At the GGA-PBEsol level, NaBrCl₂ (R-3m, no. 166) shows a direction-averaged hole mass m_h (harmonic mean) of 1.549 mₑ.
At the r²SCAN+rVV10 level, YScAg₂S₄ (Cmm2, no. 35) shows a direction-averaged hole mass m_h (harmonic mean) of 0.602 mₑ and an YAgS₂–ScAgS₂ mixing energy (P-421m endmembers as reference) of 4.331 meV/atom.
At the MS-PBEl level, Si₃Ge₇ (R3m, no. 160) shows a direction-averaged hole mass m_h (harmonic mean) of 0.112 mₑ.
At the GGA-PBEsol level, Na₃ClF₂ (P-3m1, no. 164) (remark: doubtful) shows a direction-averaged hole mass m_h (harmonic mean) of 1.135 mₑ.
At the GGA-PBEsol level, AlSb₃Nb₄O₁₆ (P1, no. 1) (remark: doubtful: the cell isn't fully relaxed) shows a direction-averaged hole mass m_h (harmonic mean) of 3.215 mₑ, an isotropic shear modulus μ (Hill approximation) of 33.79 GPa, a Young's modulus E in the Hill approximation of 81.67 GPa, a VRH Poisson's ratio of 0.209 and a longitudinal sound velocity v_l (polycrystalline) of 4.171 km/s.
According to GGA-PBEsol, Sr₂ZnCdO₂Se₂ (Cm, no. 8) has a direction-averaged hole mass m_h (harmonic mean) of 0.395 mₑ, an isotropic shear modulus μ (Hill approximation) of 24.70 GPa, a Young's modulus E in the Hill approximation of 64.94 GPa, a VRH Poisson's ratio of 0.315 and a longitudinal sound velocity v_l (polycrystalline) of 4.204 km/s.
At the MS0 level, FeBiTe (P21/c) shows a direction-averaged hole mass m_h (harmonic mean) of 0.394 mₑ.
At the MGGAC level, Ca₂LaTaO₆ (C2/m, no. 12) shows a direction-averaged hole mass m_h (harmonic mean) of 2.316 mₑ.
At the GGA-PBEsol level, MgCd₂HgS₄ (I-42m, no. 121) shows a direction-averaged hole mass m_h (harmonic mean) of 0.398 mₑ, an isotropic shear modulus μ (Hill approximation) of 17.18 GPa, a Young's modulus E in the Hill approximation of 47.05 GPa, a stiffness matrix element C11 of 71.98 GPa and a stiffness matrix element C12 of 53.27 GPa.
At the LDA level, CsRbNa₂Ti₂O₆ (Amm2, no. 38) (remark: doubtful) shows a direction-averaged hole mass m_h (harmonic mean) of 2.003 mₑ.
At the r²SCAN level, Cu₄TiTe₂S₂ (Fmm2, no. 42) (remark: doubtful) shows a direction-averaged hole mass m_h (harmonic mean) of 1.001 mₑ.
At the r²SCAN level, NaIrTe₂ (R3m, no. 160) shows a direction-averaged hole mass m_h (harmonic mean) of 0.570 mₑ.
According to r²SCAN, Sr2MgBi2 (Cmc21) has a direction-averaged hole mass m_h (harmonic mean) of 0.221 mₑ.
According to r²SCAN, Sr₄CaTe₅ (I4/mmm, no. 139) has a direction-averaged hole mass m_h (harmonic mean) of 0.383 mₑ.
According to LMBJ, TiSnTe₄ (I-4, no. 82) has a direction-averaged hole mass m_h (harmonic mean) of 0.487 mₑ.
According to GAM, YScLu₄Ta₂O₁₄ (C2/m, no. 12) has a direction-averaged hole mass m_h (harmonic mean) of 1.733 mₑ.